Relaxed structures from a DFT study of these cases:
- C on Ga's site with added H near the interface of Si3N4 on the polar faces of GaN
- C on Ga's site near the interface of Si3N4 on the polar faces of GaN

They can include metastable forms and reference structures, such as a clean host or a free molecule. Learned potentials proposed many of the starting structures, and made any amorphous part.

A periodic cell (CGa74H21N146Si50, charge +2, net moment 1 μB), relaxed in HSE06:
292
Lattice="11.4786 0 0 -0.4415 11.4701 0 -0.2932 -0.2245 23.9293" pbc="T T T"
H 7.188 10.294 0.022
N 10.157 1.235 0.44
N 0.028 6.625 0.537
N 9.183 4.404 0.687
N 6.991 1.967 0.835
N 3.838 2.714 0.841
N 0.76 3.565 0.835
N 6.128 4.98 0.766
N 2.167 8.853 0.825
N 10.532 9.633 0.777
N 4.302 11.089 0.78
N 1.685 0.438 0.873
N 3.054 5.771 0.903
N 8.293 7.351 0.924
N 5.258 8.076 0.902
N 7.401 10.398 1.004
Ga 8.738 2.501 1.238
Ga 0.397 1.685 1.345
Ga 1.776 7.027 1.349
Ga 10.126 7.827 1.312
Ga 9.214 10.975 1.273
Ga 6.521 0.271 1.445
Ga 3.381 0.903 1.445
Ga 5.685 3.176 1.405
Ga 10.949 4.872 1.405
Ga 4.754 6.258 1.411
Ga 0.841 10.179 1.355
Ga 2.578 4.074 1.462
Ga 7.841 5.554 1.451
Ga 3.915 9.339 1.484
Ga 6.992 8.611 1.552
N 0.349 1.742 3.339
N 8.794 2.503 3.275
N 10.963 4.827 3.339
N 10.095 7.83 3.29
N 0.817 10.119 3.345
N 9.205 10.941 3.272
N 6.527 0.191 3.409
N 3.476 0.943 3.41
N 5.649 3.257 3.378
N 2.566 3.992 3.414
N 7.872 5.542 3.383
N 4.816 6.313 3.392
N 1.687 7.085 3.353
N 3.905 9.362 3.414
N 6.996 8.607 3.468
Ga 1.68 0.452 3.944
Ga 7.009 1.993 3.945
Ga 10.519 9.64 3.869
Ga 10.086 1.235 3.962
Ga 3.899 2.728 4.026
Ga 0.799 3.509 3.988
Ga 9.208 4.261 3.974
Ga 6.098 5.023 4.017
Ga 3.024 5.798 3.96
Ga -0.055 6.594 3.986
Ga 8.34 7.325 3.99
Ga 2.121 8.854 3.991
Ga 7.447 10.423 3.978
Ga 5.219 8.078 4.05
Ga 4.341 11.153 4.054
N 10.517 9.635 5.833
N 7.009 1.976 5.934
N 9.214 4.261 5.94
N 3.017 5.8 5.941
N 1.677 0.446 5.96
N 10.095 1.205 5.959
N 3.897 2.728 5.989
N 0.802 3.511 5.957
N 6.115 5.026 5.97
N -0.074 6.586 5.963
N 8.336 7.341 5.962
N 5.21 8.095 5.996
N 2.114 8.873 5.968
N 7.459 10.403 5.961
N 4.346 11.151 6.011
Ga 10.097 7.888 6.473
Ga 0.773 10.137 6.475
Ga 9.229 10.886 6.486
Ga 6.566 0.203 6.597
Ga 3.443 0.95 6.617
Ga 0.379 1.736 6.606
Ga 8.761 2.475 6.581
Ga 5.673 3.231 6.587
Ga 2.577 4.018 6.589
Ga 10.972 4.787 6.58
Ga 7.884 5.539 6.556
Ga 4.779 6.29 6.59
Ga 1.717 7.075 6.573
Ga 6.983 8.619 6.559
Ga 3.879 9.371 6.61
N 8.802 2.422 8.543
N 5.677 3.215 8.545
N 10.983 4.859 8.537
N 7.924 5.594 8.499
N 4.788 6.281 8.54
N 1.721 7.087 8.519
N 10.188 8.273 8.536
N 6.965 8.625 8.509
N 6.614 0.15 8.569
N 3.394 0.9 8.581
N 0.388 1.741 8.584
N 2.578 4.012 8.551
N 3.802 9.358 8.557
C 10.526 9.636 8.646
N 0.394 10.023 8.6
N 9.509 10.609 8.581
Ga 9.22 4.282 9.124
Ga -0.03 6.668 9.131
Ga 8.319 7.412 9.109
Ga 5.186 8.077 9.14
Ga 10.152 1.158 9.214
Ga 7.009 1.957 9.195
Ga 3.885 2.725 9.212
Ga 0.834 3.543 9.239
Ga 6.137 5.015 9.153
Ga 3.021 5.786 9.202
Ga 2.045 8.832 9.246
Ga 7.495 10.329 9.222
Ga 4.325 11.12 9.184
Ga 1.621 0.421 9.291
N 9.208 4.335 11.04
N -0.069 6.668 11.034
N 8.369 7.398 11.005
N 10.063 1.201 11.133
N 6.15 4.987 11.099
N 3 5.813 11.143
N 5.246 8.05 11.068
N 4.293 11.087 11.111
N 1.695 0.393 11.237
N 7 1.962 11.153
N 3.894 2.753 11.159
N 0.826 3.533 11.224
N 2.115 8.861 11.184
N 7.467 10.399 11.172
Ga 10.965 4.878 11.645
Ga 6.481 0.163 11.728
Ga 8.78 2.562 11.694
Ga 7.882 5.624 11.703
Ga 4.801 6.249 11.712
Ga 10.089 7.889 11.737
Ga 6.999 8.587 11.71
Ga 3.482 0.957 11.844
Ga 0.356 1.709 11.845
Ga 5.667 3.215 11.775
Ga 1.676 7.064 11.829
Ga 3.931 9.28 11.752
Ga 2.609 4.054 11.93
N 10.553 9.774 11.888
Ga 9.089 11.049 12.039
Ga 0.988 10.13 12.161
H 3.636 1.072 13.42
H 0.235 1.506 13.382
N 8.966 2.951 13.539
N 6.123 0.05 13.562
N 10.818 5.206 13.572
N 8.107 5.777 13.61
N 5.028 6.093 13.599
N 9.997 7.799 13.628
N 6.988 8.268 13.583
N 1.403 7.158 13.737
N 4.069 8.674 13.735
N 2.952 4.287 13.797
N 5.577 3.133 13.866
N 9.029 0.02 13.985
H 0.002 4.537 13.999
N 1.631 9.836 14.015
H 6.546 3.392 14.08
Si 9.175 4.575 14.068
H 4.275 9.605 14.126
Si 8.396 7.413 14.161
Si 5.501 7.601 14.199
Si -0.203 6.835 14.279
Si 4.555 4.647 14.367
H 0.469 2.654 14.476
Si 2.408 8.337 14.509
H 9.329 10.998 14.543
Si 5.628 1.364 14.62
Si 8.848 1.751 14.744
Si 6.959 11.209 14.656
N 0.563 3.413 15.149
N 7.272 1.404 15.315
Si 2.185 3.919 15.277
Si 0.919 10.609 15.294
N 1.532 0.816 15.522
N 9.22 4.326 15.73
N 10.69 10.652 15.686
N 3.383 2.751 15.842
N 4.671 0.479 15.909
N 10.121 1.848 15.916
N 5.7 7.656 15.903
N 8.47 7.86 15.856
N 6.591 10.182 15.933
N -0.387 6.788 16.015
N 4.707 4.84 16.092
Si 10.632 3.471 16.177
N 2.817 8.038 16.182
Si -0.087 0.809 16.301
Si 3.034 1.193 16.288
H 9.029 5.097 16.355
N 1.954 5.263 16.402
Si 7.042 8.595 16.448
Si 9.807 7.584 16.905
Si 4.389 7.931 16.913
N 1.296 10.027 16.917
Si 5.276 10.873 16.935
Si 4.54 3.349 16.994
H 6.428 2.068 17.088
Si 3.447 5.402 17.21
Si 0.499 5.754 17.164
Si -0.36 10.199 17.313
N 4.251 9.581 17.526
N 11.075 4.221 17.617
Si 2.521 9.164 17.618
N 5.69 2.362 17.73
H 6.815 6.052 17.846
N 2.599 1.365 17.928
N 10.3 8.914 17.94
N -0.138 0.317 18.012
N 9.404 6.43 18.09
N 4.073 6.702 18.108
N 6.845 0.124 18.181
N 3.5 4.01 18.205
N 7.086 8.772 18.156
H 2.062 0.619 18.343
N 0.608 6.754 18.589
H 8.73 2.152 18.719
Si 7.934 5.993 18.803
Si 2.684 2.733 18.946
Si 7.37 10.366 18.885
N 9.659 2.213 19.122
Si 10.068 3.893 19.058
Si 5.9 1.281 19.164
N 8.363 4.43 19.346
N 2.12 8.845 19.343
Si 10.368 0.688 19.425
Si 10.573 6.516 19.378
N 8.981 10.676 19.499
Si 10.11 9.299 19.644
Si 6.506 8.125 19.723
Si 4.283 6.278 19.831
Si 1.609 7.266 19.942
N 4.984 -0.072 19.961
N 1.313 3.032 19.973
N 3.833 2.288 20.117
N 10.941 4.982 20.079
N 5.432 4.904 20.186
N 2.569 5.861 20.272
N 7.502 6.861 20.252
N 9.899 7.774 20.321
N 4.9 7.926 20.275
N 6.645 9.753 20.322
N 6.408 2.48 20.374
Si 7.115 4.049 20.441
N 2.146 0.32 20.505
Si 1.137 4.66 20.613
N -0.021 9.89 20.587
Si 1.724 10.064 20.58
Si 3.779 0.729 20.803
Si 4.904 3.362 20.764
Si 4.788 9.736 20.806
N 10.997 0.937 21.139
Si 1.138 1.601 21.053
H -0.378 10.703 21.103
Si 8.694 7.374 21.47
H 0.154 8.223 21.501
N 0.699 7.363 21.552
N 3.145 9.886 21.675
Si 7.269 10.091 21.918
N 8.374 0.279 22.148
N 7.364 4.304 22.181
N 0.781 4.829 22.324
N 8.206 8.741 22.331
H 7.564 0.833 22.441
N 4.518 3.632 22.42
N 9.546 6.026 22.364
N 5.537 10.145 22.408
N 4.076 0.937 22.48
Si 9.809 1.261 22.491
N 1.677 2.298 22.543
N 10.122 3.034 22.526
H 5.487 6.122 22.574
Si -0.167 6.23 22.631
Si 8.971 4.397 22.834
Si 5.786 4.721 22.938
Si 3.428 2.404 23.044
Si 0.381 3.352 23.037
Si 4.056 10.826 22.953
H 1.94 8.623 23.735
H 10.164 9.388 23.686
H 7.939 7.283 23.844
H 5.005 7.903 23.812

A periodic cell (CGa74H21N146Si50, charge +1), relaxed in HSE06:
292
Lattice="11.4786 0 0 -0.4415 11.4701 0 -0.2932 -0.2245 23.9293" pbc="T T T"
H 7.19 10.299 0.021
N 10.159 1.236 0.441
N 0.029 6.626 0.537
N 9.183 4.405 0.687
N 6.992 1.969 0.832
N 3.838 2.715 0.84
N 0.761 3.567 0.835
N 6.129 4.981 0.765
N 2.168 8.855 0.824
N 10.533 9.635 0.775
N 4.303 11.09 0.779
N 1.686 0.44 0.868
N 3.055 5.775 0.899
N 8.294 7.354 0.923
N 5.26 8.078 0.901
N 7.403 10.401 1.003
Ga 8.739 2.503 1.242
Ga 0.398 1.686 1.348
Ga 10.127 7.83 1.314
Ga 9.216 10.977 1.277
Ga 6.522 0.273 1.447
Ga 3.381 0.905 1.446
Ga 5.686 3.178 1.407
Ga 10.95 4.874 1.408
Ga 4.755 6.26 1.413
Ga 1.778 7.029 1.353
Ga 0.843 10.182 1.357
Ga 2.579 4.078 1.463
Ga 7.842 5.557 1.452
Ga 3.915 9.34 1.487
Ga 6.994 8.614 1.554
N 0.352 1.746 3.338
N 8.796 2.508 3.274
N 10.965 4.833 3.338
N 10.098 7.836 3.287
N 0.819 10.124 3.342
N 9.207 10.945 3.27
N 6.529 0.196 3.408
N 3.477 0.948 3.408
N 5.65 3.263 3.377
N 2.568 3.998 3.413
N 7.873 5.548 3.382
N 4.817 6.318 3.392
N 1.689 7.091 3.352
N 3.906 9.366 3.414
N 6.998 8.613 3.467
Ga 7.01 1.998 3.95
Ga 10.522 9.646 3.876
Ga 1.681 0.456 3.953
Ga 10.088 1.24 3.967
Ga 3.9 2.734 4.03
Ga 0.8 3.515 3.993
Ga 9.209 4.267 3.979
Ga 6.101 5.029 4.022
Ga 3.024 5.804 3.967
Ga -0.054 6.601 3.992
Ga 8.344 7.331 3.996
Ga 2.121 8.861 3.998
Ga 7.45 10.428 3.985
Ga 5.221 8.084 4.055
Ga 4.343 11.158 4.057
N 10.519 9.644 5.828
N 7.01 1.984 5.931
N 9.215 4.27 5.939
N 3.018 5.809 5.942
N 1.68 0.453 5.958
N 10.096 1.212 5.955
N 3.898 2.737 5.987
N 0.802 3.521 5.956
N 6.118 5.035 5.971
N -0.074 6.597 5.962
N 8.341 7.35 5.961
N 5.213 8.102 5.996
N 2.115 8.881 5.968
N 7.463 10.411 5.96
N 4.348 11.158 6.008
Ga 10.101 7.902 6.491
Ga 0.771 10.145 6.499
Ga 9.235 10.892 6.502
Ga 6.568 0.209 6.602
Ga 3.444 0.957 6.622
Ga 0.381 1.744 6.61
Ga 8.763 2.484 6.585
Ga 5.675 3.239 6.593
Ga 2.577 4.026 6.596
Ga 10.973 4.799 6.59
Ga 7.888 5.551 6.566
Ga 4.78 6.299 6.598
Ga 1.714 7.084 6.582
Ga 6.988 8.625 6.568
Ga 3.88 9.378 6.615
N 8.802 2.434 8.539
N 5.679 3.225 8.545
N 10.982 4.874 8.54
N 7.927 5.608 8.504
N 4.788 6.292 8.543
N 1.716 7.096 8.522
N 10.191 8.289 8.533
N 6.97 8.63 8.51
N 6.615 0.159 8.565
N 3.399 0.911 8.578
N 0.392 1.754 8.578
N 2.579 4.022 8.552
N 3.805 9.367 8.556
N 0.403 10.04 8.578
N 9.511 10.626 8.561
C 10.53 9.653 8.66
Ga 9.221 4.291 9.134
Ga 8.329 7.427 9.139
Ga 10.157 1.169 9.217
Ga 7.013 1.964 9.2
Ga 3.886 2.734 9.218
Ga 0.833 3.556 9.246
Ga 6.14 5.027 9.162
Ga 3.018 5.798 9.21
Ga -0.036 6.688 9.159
Ga 5.19 8.088 9.153
Ga 7.499 10.336 9.225
Ga 4.327 11.129 9.19
Ga 1.622 0.432 9.302
Ga 2.044 8.843 9.255
N 9.203 4.34 11.045
N 8.378 7.405 11.027
N 10.065 1.232 11.123
N 6.151 4.997 11.101
N 2.999 5.822 11.147
N -0.08 6.681 11.052
N 5.247 8.06 11.077
N 4.299 11.096 11.113
N 1.716 0.426 11.236
N 6.999 1.968 11.153
N 3.899 2.765 11.162
N 0.825 3.55 11.222
N 2.12 8.867 11.181
N 7.467 10.404 11.162
Ga 10.957 4.898 11.649
N 10.573 9.803 11.613
Ga 6.497 0.162 11.727
Ga 8.784 2.56 11.698
Ga 7.889 5.637 11.711
Ga 4.801 6.258 11.714
Ga 7.009 8.595 11.719
Ga 3.488 0.962 11.848
Ga 0.357 1.718 11.837
Ga 5.671 3.224 11.776
Ga 1.664 7.077 11.832
Ga 10.112 7.995 11.778
Ga 3.92 9.29 11.759
Ga 2.605 4.063 11.928
Ga 9.179 10.99 11.941
Ga 0.887 10.123 12.086
H 3.686 1.093 13.426
H 0.238 1.53 13.377
N 8.959 2.936 13.546
N 6.12 0.029 13.559
N 10.81 5.18 13.579
N 8.077 5.747 13.622
N 5.016 6.089 13.602
N 6.987 8.253 13.592
N 1.395 7.138 13.745
N 9.984 7.756 13.663
N 4.062 8.668 13.74
N 2.95 4.274 13.801
N 5.578 3.129 13.866
N 9.023 0.014 13.973
H -0.008 4.506 13.993
N 1.615 9.825 13.996
H 6.546 3.387 14.085
Si 9.163 4.558 14.072
H 4.266 9.599 14.131
Si 8.398 7.383 14.167
Si 5.496 7.596 14.198
Si -0.22 6.815 14.282
Si 4.553 4.639 14.364
H 0.467 2.645 14.481
Si 2.389 8.336 14.5
H 9.323 10.98 14.507
Si 5.625 1.347 14.606
Si 6.965 11.193 14.645
Si 8.847 1.719 14.732
N 0.563 3.396 15.164
N 7.264 1.389 15.31
Si 2.183 3.908 15.279
Si 0.913 10.594 15.276
N 1.528 0.804 15.52
N 9.217 4.318 15.738
N 10.686 10.641 15.687
N 3.379 2.74 15.847
N 4.667 0.468 15.908
N 10.113 1.837 15.919
N 5.692 7.645 15.906
N 8.459 7.832 15.87
N 6.59 10.17 15.932
N -0.385 6.769 16.028
N 4.706 4.828 16.093
Si 10.625 3.459 16.179
N 2.809 8.031 16.183
Si -0.091 0.798 16.292
Si 3.03 1.179 16.285
H 9.038 5.099 16.353
N 1.954 5.249 16.411
Si 7.037 8.581 16.445
Si 9.806 7.57 16.904
Si 4.381 7.924 16.909
N 1.295 10.026 16.915
Si 5.274 10.862 16.925
Si 4.539 3.337 16.991
H 6.419 2.048 17.077
Si 3.449 5.391 17.21
Si 0.498 5.742 17.166
Si -0.36 10.19 17.307
N 4.249 9.573 17.529
N 11.072 4.208 17.623
Si 2.517 9.158 17.609
N 5.691 2.351 17.728
N 2.598 1.355 17.93
H 6.813 6.046 17.853
N 10.304 8.904 17.94
N -0.14 0.308 18.012
N 9.404 6.423 18.1
N 4.072 6.693 18.109
N 6.847 0.115 18.18
N 3.505 4 18.209
N 7.082 8.764 18.158
H 2.046 0.615 18.335
N 0.609 6.741 18.597
H 8.745 2.14 18.681
Si 7.934 5.987 18.806
Si 2.681 2.726 18.943
Si 7.37 10.356 18.882
N 9.653 2.204 19.129
Si 10.066 3.885 19.059
Si 5.906 1.272 19.158
N 8.36 4.423 19.349
N 2.119 8.839 19.343
Si 10.367 0.679 19.421
Si 10.572 6.508 19.382
N 8.98 10.666 19.502
Si 10.112 9.291 19.639
Si 6.504 8.12 19.721
Si 4.281 6.273 19.829
Si 1.61 7.26 19.942
N 4.984 -0.074 19.962
N 1.309 3.027 19.972
N 3.821 2.287 20.127
N 10.936 4.973 20.086
N 5.432 4.899 20.189
N 2.57 5.856 20.277
N 7.501 6.857 20.256
N 9.901 7.769 20.325
N 4.899 7.921 20.277
N 6.644 9.748 20.322
N 6.402 2.474 20.373
Si 7.113 4.04 20.441
N 2.145 0.314 20.509
Si 1.134 4.654 20.612
N -0.021 9.885 20.589
Si 1.723 10.058 20.578
Si 3.778 0.726 20.803
Si 4.901 3.358 20.762
Si 4.788 9.733 20.804
N 10.996 0.933 21.14
Si 1.137 1.597 21.052
H -0.379 10.697 21.103
Si 8.694 7.371 21.47
H 0.155 8.219 21.502
N 0.701 7.36 21.555
N 3.145 9.882 21.675
Si 7.269 10.087 21.916
N 8.375 0.276 22.151
N 7.364 4.298 22.181
N 0.781 4.826 22.325
N 8.205 8.738 22.333
N 4.519 3.629 22.42
N 9.546 6.023 22.367
N 5.538 10.143 22.408
H 7.566 0.827 22.451
N 4.076 0.934 22.481
Si 9.81 1.258 22.491
N 1.676 2.296 22.542
N 10.122 3.032 22.527
H 5.489 6.118 22.572
Si -0.166 6.228 22.633
Si 8.971 4.395 22.835
Si 5.787 4.719 22.936
Si 3.427 2.402 23.043
Si 0.381 3.349 23.038
Si 4.057 10.824 22.953
H 1.941 8.624 23.734
H 10.165 9.39 23.685
H 7.94 7.288 23.842
H 5.007 7.906 23.812

A periodic cell (CGa74H21N146Si50, net moment 1 μB), relaxed in HSE06:
292
Lattice="11.4786 0 0 -0.4415 11.4701 0 -0.2932 -0.2245 23.9293" pbc="T T T"
H 7.192 10.3 0.016
N 10.16 1.235 0.437
N 0.03 6.625 0.534
N 9.183 4.404 0.684
N 6.991 1.967 0.821
N 3.838 2.714 0.839
N 0.762 3.566 0.832
N 6.13 4.98 0.764
N 2.169 8.854 0.82
N 10.535 9.635 0.767
N 4.303 11.089 0.777
N 1.688 0.438 0.85
N 3.057 5.773 0.888
N 8.295 7.353 0.917
N 5.26 8.076 0.897
N 7.404 10.401 0.997
Ga 8.738 2.501 1.248
Ga 10.128 7.833 1.319
Ga 9.219 10.973 1.283
Ga 0.401 1.682 1.351
Ga 5.688 3.175 1.411
Ga 10.95 4.873 1.41
Ga 4.753 6.259 1.419
Ga 1.78 7.029 1.356
Ga 0.843 10.183 1.36
Ga 6.525 0.273 1.451
Ga 3.377 0.903 1.45
Ga 2.581 4.08 1.467
Ga 7.843 5.558 1.455
Ga 3.915 9.339 1.489
Ga 6.994 8.613 1.553
N 0.354 1.744 3.332
N 8.795 2.507 3.269
N 10.965 4.831 3.334
N 1.69 7.09 3.345
N 10.099 7.836 3.281
N 0.821 10.124 3.332
N 9.209 10.944 3.263
N 6.53 0.197 3.404
N 3.476 0.947 3.405
N 5.651 3.262 3.376
N 2.568 3.999 3.412
N 7.873 5.546 3.378
N 4.816 6.317 3.392
N 3.908 9.366 3.41
N 6.998 8.612 3.459
Ga 10.525 9.646 3.895
Ga 1.681 0.451 3.967
Ga 10.089 1.235 3.973
Ga 7.012 1.997 3.957
Ga 3.899 2.732 4.033
Ga 0.799 3.511 3.997
Ga 9.21 4.267 3.982
Ga 6.102 5.03 4.026
Ga 3.022 5.807 3.976
Ga -0.054 6.602 3.996
Ga 8.347 7.333 4
Ga 2.118 8.863 4.005
Ga 7.455 10.428 3.991
Ga 5.224 8.086 4.059
Ga 4.344 11.158 4.06
N 10.522 9.645 5.827
N 1.681 0.453 5.949
N 10.095 1.214 5.943
N 7.01 1.984 5.932
N 9.214 4.27 5.937
N 3.017 5.81 5.945
N -0.072 6.592 5.948
N 8.34 7.347 5.948
N 7.462 10.411 5.949
N 3.899 2.737 5.987
N 0.802 3.518 5.956
N 6.118 5.035 5.971
N 5.217 8.103 5.997
N 2.117 8.882 5.959
N 4.348 11.159 6.007
Ga 10.104 7.908 6.524
Ga 9.241 10.885 6.545
Ga 6.573 0.203 6.603
Ga 3.438 0.954 6.624
Ga 0.379 1.734 6.612
Ga 8.77 2.48 6.585
Ga 5.676 3.239 6.596
Ga 2.575 4.027 6.598
Ga 10.976 4.804 6.59
Ga 7.891 5.558 6.567
Ga 4.78 6.302 6.601
Ga 1.707 7.091 6.585
Ga 6.997 8.627 6.571
Ga 3.876 9.376 6.617
Ga 0.764 10.142 6.552
N 8.802 2.434 8.538
N 5.678 3.228 8.547
N 10.983 4.872 8.54
N 7.927 5.609 8.505
N 4.786 6.296 8.546
N 1.708 7.104 8.527
N 10.176 8.228 8.492
N 6.981 8.632 8.515
N 0.45 10.05 8.548
N 9.472 10.657 8.531
N 6.616 0.159 8.566
N 3.4 0.913 8.58
N 0.39 1.743 8.582
N 2.577 4.025 8.553
N 3.808 9.367 8.558
C 10.525 9.642 8.79
Ga 9.221 4.288 9.128
Ga -0.065 6.711 9.149
Ga 8.371 7.437 9.131
Ga 5.201 8.096 9.148
Ga 10.146 1.134 9.207
Ga 7.014 1.964 9.194
Ga 3.882 2.734 9.213
Ga 0.826 3.548 9.238
Ga 6.144 5.034 9.156
Ga 3.008 5.81 9.206
Ga 2.019 8.873 9.246
Ga 7.537 10.348 9.215
Ga 4.332 11.13 9.183
Ga 1.616 0.394 9.294
N 9.204 4.344 11.044
N 8.383 7.413 11.032
N 10.068 1.239 11.124
N 6.153 5.003 11.099
N 2.999 5.828 11.147
N -0.08 6.691 11.055
N 5.25 8.064 11.078
N 4.302 11.1 11.111
N 1.724 0.436 11.245
N 7.001 1.97 11.152
N 3.901 2.772 11.16
N 0.825 3.556 11.22
N 2.12 8.873 11.187
N 7.471 10.407 11.166
Ga 10.959 4.907 11.638
Ga 6.502 0.16 11.72
Ga 8.788 2.562 11.692
Ga 7.893 5.646 11.702
Ga 4.801 6.262 11.706
Ga 7.014 8.599 11.714
Ga 3.92 9.291 11.747
N 10.578 9.818 11.721
Ga 3.494 0.969 11.84
Ga 0.359 1.723 11.831
Ga 5.675 3.229 11.765
Ga 1.662 7.085 11.826
Ga 10.116 8.008 11.783
Ga 2.603 4.068 11.919
Ga 9.18 11.001 11.94
Ga 0.898 10.136 12.095
H 3.731 1.112 13.425
H 0.236 1.548 13.376
N 8.954 2.936 13.547
N 6.117 0.024 13.555
N 10.811 5.176 13.577
N 8.072 5.742 13.622
N 5.013 6.088 13.6
N 6.988 8.251 13.595
N 1.396 7.14 13.749
N 9.981 7.743 13.672
N 4.065 8.664 13.742
N 2.947 4.272 13.8
N 5.574 3.131 13.862
N 9.013 0.023 13.984
H -0.008 4.499 13.982
N 1.633 9.83 14.011
H 6.543 3.386 14.083
Si 9.162 4.557 14.066
H 4.267 9.598 14.126
Si 8.396 7.377 14.165
Si 5.496 7.596 14.194
Si -0.219 6.81 14.28
Si 4.551 4.638 14.357
H 0.463 2.645 14.477
Si 2.393 8.335 14.5
H 9.317 10.983 14.503
Si 5.607 1.344 14.589
Si 6.957 11.197 14.646
Si 8.836 1.721 14.733
N 0.563 3.39 15.168
N 7.248 1.393 15.309
Si 2.181 3.906 15.275
Si 0.914 10.592 15.281
N 1.523 0.802 15.524
N 9.218 4.321 15.735
N 10.685 10.638 15.692
N 3.376 2.737 15.847
N 4.66 0.463 15.907
N 10.105 1.837 15.924
N 5.691 7.642 15.906
N 8.456 7.829 15.873
N 6.586 10.17 15.933
N -0.384 6.766 16.031
N 4.704 4.825 16.09
Si 10.622 3.458 16.177
N 2.809 8.028 16.189
Si -0.097 0.797 16.29
Si 3.026 1.176 16.284
H 9.043 5.105 16.346
N 1.953 5.245 16.412
Si 7.035 8.58 16.441
Si 9.806 7.568 16.901
Si 4.381 7.922 16.909
N 1.295 10.028 16.924
Si 5.27 10.861 16.922
Si 4.537 3.335 16.986
H 6.41 2.04 17.067
Si 3.45 5.389 17.208
Si 0.497 5.74 17.166
Si -0.36 10.191 17.311
N 4.249 9.571 17.532
N 11.069 4.206 17.622
Si 2.517 9.155 17.61
N 5.689 2.348 17.725
N 2.598 1.353 17.931
H 6.813 6.045 17.85
N 10.304 8.903 17.942
N -0.143 0.309 18.014
N 9.404 6.423 18.101
N 4.074 6.689 18.109
N 6.846 0.114 18.179
N 3.506 3.998 18.208
N 7.081 8.763 18.157
H 2.043 0.615 18.335
N 0.609 6.737 18.599
H 8.747 2.137 18.671
Si 7.933 5.987 18.804
Si 2.68 2.725 18.942
Si 7.368 10.355 18.88
N 9.649 2.203 19.131
Si 10.065 3.884 19.057
Si 5.905 1.272 19.155
N 8.358 4.422 19.348
N 2.119 8.836 19.345
Si 10.366 0.678 19.423
Si 10.572 6.507 19.382
N 8.978 10.665 19.503
Si 10.11 9.29 19.639
Si 6.504 8.12 19.72
Si 4.281 6.271 19.828
Si 1.609 7.258 19.944
N 4.982 -0.073 19.96
N 1.307 3.025 19.969
N 3.818 2.288 20.128
N 10.934 4.971 20.084
N 5.431 4.898 20.186
N 2.57 5.854 20.278
N 7.5 6.856 20.253
N 9.901 7.768 20.325
N 4.899 7.919 20.277
N 6.641 9.748 20.32
N 6.4 2.474 20.37
Si 7.112 4.04 20.441
N 2.144 0.313 20.509
Si 1.131 4.652 20.612
N -0.022 9.884 20.589
Si 1.723 10.056 20.578
Si 3.776 0.726 20.803
Si 4.899 3.358 20.761
Si 4.787 9.734 20.803
N 10.995 0.931 21.141
Si 1.136 1.596 21.052
H -0.379 10.697 21.102
Si 8.693 7.369 21.47
H 0.155 8.217 21.502
N 0.7 7.357 21.555
N 3.145 9.882 21.674
Si 7.268 10.088 21.914
N 8.374 0.275 22.15
N 7.364 4.296 22.179
N 0.779 4.825 22.323
N 8.203 8.738 22.325
N 4.519 3.628 22.419
N 9.545 6.022 22.363
N 5.536 10.144 22.404
H 7.569 0.821 22.471
N 4.076 0.934 22.479
Si 9.81 1.257 22.497
N 1.678 2.298 22.538
N 10.123 3.031 22.524
H 5.492 6.114 22.568
Si -0.167 6.227 22.637
Si 8.971 4.393 22.836
Si 5.787 4.716 22.94
Si 3.428 2.401 23.045
Si 0.381 3.349 23.039
Si 4.056 10.825 22.955
H 1.943 8.623 23.73
H 10.167 9.391 23.678
H 7.941 7.284 23.838
H 5.004 7.901 23.809
